* bare Si(100) p(2×2) surface with tilted dimers, surface Si atom (bonded to 3 Si, and to Cl of the adsorbate; 0.3 Å below the adsorbate-free surface's top heavy atom) beside reacted SiCl4 (split into Cl3Si (on Si) and Cl (on Si)), coverage 0.85 per nm²: PBEsol ΔSCF on r2SCAN+rVV10 geometries (remark: its lab check passed, but had no case like this; other products may be lower) Si 2p3/2 core ionization energy (relative to the vacuum level of the surface with no adsorbate, calibrated using one experimental peak) 105.12 eV, Si 2p3/2 BE shift from the substrate signal 0.78 eV
* rock salt magnesium oxide, H-on-O substitution, charge +1, no free-carrier scattering, 1e20 defects/cm³: PBEsol (partly with r2SCAN force constants) + T-matrix and Boltzmann transport (remark: the same calculation in r2SCAN missed its lab check on dopants that give free carriers; the defect's scattering is probably a little low) loss of lattice thermal conductivity (LTC) at room temperature 10 %, added lattice thermal resistivity Δ(1/κL) at room temperature 2.1 m K/kW
* NH3 on 4H-SiC(000-1) terminated by one H atom per surface C atom, coverage 1.02 per nm², intact: r2SCAN+rVV10 Bader charge on the adsorbate (net, positive for electron loss) 0.00 e, ΔE_vac on adsorption 0.03 eV
* Si_Al at the NiAl(110)/α-quartz SiO2(0001) coincidence interface with O-terminated SiO2, most stable site, one solute atom per 1.74 nm², matched at 15:8 surface cells, rotated by 30°, SiO2 strained by 2.9% and 0.8%: r²SCAN (remark: an idealized interface, with no sites tried inside the SiO2; the partner has distorted) shortest Si-Ni distance from the solute 2.30 Å, shortest Si-Al distance from the solute 2.72 Å, QTAIM charge of the Si solute -0.05 e, V_Voronoi of the Si solute 13.0 Å^3
* Y_Hf in the Ti3AlC(001)/m-HfO2(001)/Ti3AlC(001) stack, 2.9 Å from the electrode's outer plane at interface 1, at a site bonded to 6 O, 7.5×10¹³ per cm²: PBEsol (remark: one site in one model; the oxide holds a little charge at the Fermi level; only its sign was checked against measurements) change in the barrier to electrons at the gate electrode (positive when the effective work function goes up) 0.11 eV
* the gas-phase dissociation In(tBu)3⁻ → In(tBu)2⁻ + tBu: ωB97M-V//ωB97X-D3(BJ) (remark: not checked against measurements) dissociation energy D_0 1.36 eV
* zinc blende indium antimonide, Y-on-In substitution: DD-RSH-CAM (remark: this method missed its lab check) single stable charge state of the dopant 0.00 e
* AsH3⁺ + MoO2Cl2 + 2e⁻ fragmentation channel of gas-phase MoO2Cl2(AsH3) under electron impact: ωB97M-V//ωB97X-D3(BJ) (remark: not checked against measurements) thermochemical onset at 0 K 9.75 eV
* a-InGaZnO4 model prepared by cooling at 270 K/ps, H atom (neighbours Zn at 1.73 Å (which has 4 O), In at 1.87 Å (5 O); nearest O at 2.46 and 2.60 Å) at interstitial H (charge -1; as H on metal; nearest metals Zn at 1.7 Å, In at 1.9 Å, Zn at 2.6 Å, Ga at 2.8 Å and Ga at 3.0 Å): HSE06 on r2SCAN geometries (remark: such values missed their lab check, which had only other elements; a learned potential made the glass; usually not the lowest form at this charge) C_Q (e²qQ/h) of ²H 0.060 MHz, EFG asymmetry parameter η 0.27
* α-quartz silica, F-on-O substitution next to a Sn-on-Si substitution, charge +1, C1 symmetry, atom: the defect's F, with 1 Si as neighbours: r²SCAN maximum eigenvalue of the atom's 3×3 on-site Hessian block (all other atoms frozen) 33.2 eV/Å², intermediate principal value of the onsite force-constant tensor Φii (all other atoms clamped) 3.73 eV/Å², lowest eigenvalue of the single-atom Hessian (all other atoms frozen) 3.39 eV/Å²
* gas-phase conversion of TiBr4 to TiBr3Cl via protonolysis by HCl with release of HBr: transition-state theory with Eckart tunneling on CCSD(T)//ωB97X-D3(BJ) (remark: the same calculation in ωB97M-V missed its lab check on rates; its basis overbinds saddles with such heavy atoms, so the barrier is probably too low) log10 k_HPL at 100 °C (k in cm³/molecule/s) -21.2, log10 k_HPL at 200 °C (k in cm³/molecule/s) -19.2, log10 k_HPL at 300 °C (k in cm³/molecule/s) -17.9, log10 k_HPL at 400 °C (k in cm³/molecule/s) -16.9
* Pt adatom on Pt(111): transition-state theory on RPBE with r2SCAN+rVV10's prefactor (remark: the same calculation in r2SCAN+rVV10 missed its lab check on barriers) rate constant k_hop(25 °C) per path, easiest direction 1e+07 s⁻¹, rate constant k_hop(100 °C) per path, easiest direction 1.2e+08 s⁻¹, rate constant k_hop(250 °C) per path, easiest direction 2e+09 s⁻¹, rate constant k_hop(400 °C) per path, easiest direction 9.5e+09 s⁻¹
* wurtzite aluminum nitride, P-on-Al substitution, charge +1, spin 1/2, about Cs symmetry, nucleus: Al with 4 N at 1.86 to 1.93 Å, 3.15 Å from the atom with the most spin, mean of 2 alike: PBEsol on HSE06 geometries (remark: this charge is never the stable one; the isotropic part lacks core polarization) isotropic component of the aluminum-27 hyperfine interaction 31.4 MHz, axial part b of the aluminum-27 hyperfine interaction (A∥ = A_iso + 2b) 1.90 MHz
* a-In–Ga–Zn–O with cation ratio In:Ga:Zn = 2:3:1, O atom (bonded to 2 In, 1 Ga and 1 Zn; 3.82 Å from the defect) at an O vacancy holding one H (charge +1; as H on metal; the missing O was bonded to 1 In and 2 Ga; nearest metals Ga at 1.8 Å, In at 2.2 Å, Ga at 2.9 Å, Ga at 3.4 Å and Ga at 3.6 Å): LAK on r2SCAN geometries (remark: such values missed their lab check; a learned potential made the glass; includes a lasting rearrangement of the glass) ¹⁷O quadrupole coupling C_Q (eQV_zz/h) 1.58 MHz
* surface reaction SiCl3N(C(CH3)(NCH3))(CH3)(ads) → SiCl2N(C(CH3)(NCH3))(CH3)(ads) + Cl(ads) on CoSi2(111) with Si termination: harmonic transition-state theory on rev-vdW-DF2 (remark: this method missed its lab check on barriers; the saddle is mainly another motion than the bond's breaking) log₁₀(k_−1/s⁻¹), reverse step, per site with θ = 1 for each reacting adsorbate, T = 300 °C -8.1, log10 of the reaction probability per gas-surface collision at 300 °C -9.1
* OH/NH-covered β-Si3N4(0001), with 6.0 OH nm⁻² and 6.0 NH nm⁻², reaction O-[C4H12NSi]* + Hf(NMe2)4 → O-Hf(NMe2)3* + [C4H12NSi]NMe2 (Hf(NMe2)4 = tetrakis(dimethylamido)hafnium) at a full inhibitor layer of bis(dimethylamino)dimethylsilane (bound by SiMe2(NMe2)2 + H* → SiC4H12N* + C2H7N; 2.0 per nm²), less one molecule per cell,, 1.50 nm² cell, gas at 10 Pa: transition-state theory on rev-vdW-DF2//r2SCAN+rVV10 (remark: not checked against measurements; a structure isn't fully relaxed; an upper limit; from a constrained structure, not a true saddle; the slab has a lower form; the true top may be higher; with estimated vibrations) log10(k/s⁻¹) from the adsorbed state at 250 °C -7.0
* gaseous NbCl2: PBE0-D3(BJ) molecular dipole moment 0.68 D, ε_HOMO -6.41 eV, calculated ε_LUMO − ε_HOMO 3.40 eV, zero-point correction 4.9 kJ/mol, entropy at 298 K and standard pressure 307 J/(mol K), strongest IR band position (harmonic) 422 cm-1
* gaseous SiH3Cl, name: chlorosilane: B2GP-PLYP-D3(BJ)//ωB97X-D3(BJ) (remark: the ion is at best metastable) adiabatic electron affinity (AEA) -0.39 eV
* gas-phase reaction SiH3(NsBu2) → SiH(NsBu2) + H2: ωB97M-V//PBE0-D3(BJ) ΔrH(298 K) 145.7 kJ/mol, ΔrG (298 K, 1 bar) 113 kJ/mol, ΔrG (500 K, 1 bar) 88 kJ/mol, ΔrG (700 K, 1 bar) 64 kJ/mol
* pristine TiN(100), reaction [C2H3O2]* + HfCl4 → Cl* + [C2H3O2]HfCl3* at a full inhibitor layer of acetic acid (bound by AcOH → C2H3O2* + ½ H2; 5.6 per nm²), 1.78 nm² cell, gas at 10 Pa: transition-state theory on rev-vdW-DF2//r2SCAN+rVV10 (remark: not checked against measurements; from a constrained structure, not a true saddle; in the adsorbed product the ligand only bridges to the surface; other bonds change too; with estimated vibrations) lg(k_rev/s⁻¹), T = 250 °C -4.3
* gas-phase ion-pair formation e⁻ + LaH(NHMe)2 → La(NHMe)2⁺ (rearranged) + H⁻ + e⁻: ωB97M-V//ωB97X-D3(BJ) (remark: not checked against measurements) thermochemical onset at 0 K 6.82 eV
* clean (111) surface of iridium, Al atom (in C3H9AlN; bonded to N, and to 3 Ir of the surface) of reacted AlH3(NMe3) (split into C3H9AlN (on Ir) and 3 × H (on Ir)), coverage 0.98 per nm²: r2SCAN ΔSCF on r2SCAN+rVV10 geometries (remark: not checked against measurements; other products may be lower) core-level Al 2p3/2 binding-energy shift (relative to Al bonded to 3 H and N in gaseous AlH3(NMe3), after adding the adsorbate-free surface's work function) 0.70 eV, initial-state part of the Al 2p3/2 shift (relative to Al bonded to 3 H and N in gaseous AlH3(NMe3), after adding the adsorbate-free surface's work function) 3.66 eV, final-state (screening) part of the Al 2p3/2 shift (relative to Al bonded to 3 H and N in gaseous AlH3(NMe3), after adding the adsorbate-free surface's work function) -2.96 eV
* an isolated pair of neutral He and Hf atoms, lowest electronic state found, relative to the separate atoms: scalar-relativistic LDA (remark: not checked against measurements) two-body interaction energy at 0.35 Å separation 655.8 eV, two-body interaction energy at 0.4 Å separation 462.9 eV, two-body interaction energy at 0.45 Å separation 333.5 eV, two-body interaction energy at 0.5 Å separation 244.2 eV
* reaction Ta(CH3O)5(g) + 2 SiH3N(CH3)2(g) → TaSi2(s) + 2 CH3NCH2(g) + 5 CO(g) + 23/2 H2(g): CCSD(T) with measured sublimation enthalpies and rev-vdW-DF2's formation energy of the solid enthalpy of reaction at 298 K 9.50 eV
* Sn at the Σ13 (510)[001] STGB in bcc Mo, substituting for Mo 3.0 Å from the boundary plane, one solute atom per 0.76 nm²: r²SCAN (remark: this method missed its lab check) energy of the segregated solute minus that of the solute on a substitutional site in bulk Mo 0.10 eV
* amorphous ternary oxide containing indium and zinc in a mole ratio of 1 to 3, O atom (of a hydroxyl; neighbours Zn at 1.98 Å (which has 4 O), Zn at 2.09 Å (4 O), Zn at 2.13 Å (5 O); H at 1.026 Å; 1.03 Å from the defect) at interstitial H (charge +1; as a hydroxyl; nearest metals Zn at 2.3 Å, Zn at 2.3 Å, Zn at 2.5 Å, Zn at 2.5 Å and In at 2.6 Å): r²SCAN (remark: such values missed their lab check; a learned potential made the glass) ¹⁷O quadrupole coupling C_Q (eQV_zz/h) -3.11 MHz, EFG asymmetry parameter η 0.63
* monoclinic hafnium oxide, F-on-O substitution next to a Hf-site vacancy, charge -3, on the O site with 3 Hf at 2.04 to 2.14 Å: r²SCAN (remark: such values missed their lab check, which had only other elements; the frozen core may make Hf's shifts 10 to 20% too large) Hf 4f XPS binding energy shift from the pristine host (initial-state approximation, one atom 2.7 Å away from the defect center) -0.40 eV, Hf 4f XPS binding energy shift from the pristine host (initial-state approximation, one atom 3.0 Å away from the defect center) -0.25 eV, Hf 4f XPS binding energy shift from the pristine host (initial-state approximation, one atom 3.2 Å away from the defect center) -1.04 eV, Hf 4f XPS binding energy shift from the pristine host (initial-state approximation, one atom 3.4 Å away from the defect center) -0.96 eV
* Si–N scission of a water-solvated silicon nitride cluster (Si(NH2)3-N(SiH3)2) by H3PO4 in combination with the H3O⁺ cation, 3 further explicit waters, etchant at 1 mol/L, its parts already together, associative path: ωB97M-V/C-PCM//B3LYP-D4 (remark: this method missed its lab check; in ωB97M-V/SMD it lies below a neighboring minimum, so is no barrier from that side) Gibbs free energy of the second transition state (H transfer) relative to the separated reactants at 25 °C -74.2 kJ/mol, Gibbs free energy change at 25 °C from the separated reactants to transition state 4 (H-transfer step) -120.9 kJ/mol
* the gas-phase dissociative ionization e⁻ + RhCp(PH3) → RhCp + PH3⁺ + 2 e⁻: PBE0-D3(BJ)//ωB97X-D3(BJ) (remark: not checked against measurements; a ground state's spin is unsure) thermochemical onset at 0 K 11.33 eV
* gas-phase dissociative electron attachment e⁻ + MoCl4(OMe) → MoCl4 + OCH3⁻: B2GP-PLYP-D3(BJ)//ωB97X-D3(BJ) (remark: not checked against measurements) thermochemical onset at 0 K 0.98 eV
* gas-phase reaction Ni(vtms)(CO)3 → Ni(CO)3 + SiMe3(vinyl), vtms: vinyltrimethylsilane: a collision-limit estimate on PBE0-D3(BJ) (remark: not checked against measurements; at the collision or kT/h limit) log10 of the upper limit to the high-pressure-limit rate constant (s⁻¹) at 400 °C 13.1
* cleavage of the HfCl3–NH2 bond in gas-phase HfCl3(NH2): r2SCAN-D4//ωB97X-D3(BJ) (remark: not checked against measurements) bond dissociation energy at 0 K 4.50 eV